r2SCAN predicts that Pd2Tl3 [#164] (ε_biax = -0.8% in the (10-10) plane) (remark: without LO-TO splitting) has a highest optical phonon frequency at Γ of 150 cm^-1.

PET-OMat-S+D3(BJ) (machine-learned potential) gives antimony monohydride (SbH) [#40] an average volume per atom of 19.4 Å³/atom.

HSE06 predicts that Ag2NiSnS4 [#42] has a net magnetic moment μ of 0.00 Bohr magnetons per atom.

r2SCAN gives TaV3C4 [#221] an enthalpy of formation of -0.58 eV/atom.

M05 predicts that InAl2P3 [#44] (ε_biax = +1.2% in the (001) plane) has a calculated band gap of 3.17 eV.

PBEsol gives NaIrS2 [#166] (remark: doubtful) a mean high-frequency relative permittivity of 10.14 and a n_avg (long-wavelength limit, mean over directions) of 3.185.

HISS predicts that NiWO4 [P2/c] (remark: not the ground state) has a min. optical phonon freq. at Γ (imag. as negative) of 101.7 cm^-1.

r2SCAN predicts that rutile titanium dioxide [#136] (strained +5.4% in shear between [110] and [001]) has an E_strain of 12.12 meV per atom and a σ_shear of 6.914 GPa.